Within r²SCAN+rVV10 on rescaled rev-vdW-DF2 geometries, Zn in place of one Si atom 0.3 Å below the Si-terminated C49-TiSi2(021) surface (axes a < c < b) (remark: the same calculation in rev-vdW-DF2 missed its lab check on pure metals; the real surface would probably be partly covered by its own adatoms) is found to have a formation energy of substitutional Zn on the Si site (referenced to the elemental solids) of 0.48 eV and an E_seg (vs. equivalent site 5.1 Å deep, negative when this site is preferred) of -0.01 eV.
I in place of one Ru atom 2.3 Å below the Ru(10-11) surface was studied in BEEF-vdW on rescaled rev-vdW-DF2 geometries (remark: the same calculation in rev-vdW-DF2 missed its lab check on pure metals), where its energy to replace one ruthenium atom with iodine, referred to gaseous HI less half a molecule of H2 and to solid ruthenium equals 3.82 eV and its E_seg (vs. equivalent site 4.4 Å deep, negative when this site is preferred) equals 0.24 eV.
Within RPBE on rescaled rev-vdW-DF2 geometries, Ag in place of one Ti atom 0.8 Å below the Si/Ti-terminated TiSi(210) surface (axes b < c < a) (remark: the same calculation in rev-vdW-DF2 missed its lab check on pure metals) is found to have a formation energy of substitutional Ag on the Ti site (referenced to the elemental solids) of 1.99 eV and an E_seg (vs. equivalent site 5.1 Å deep, negative when this site is preferred) of -1.22 eV.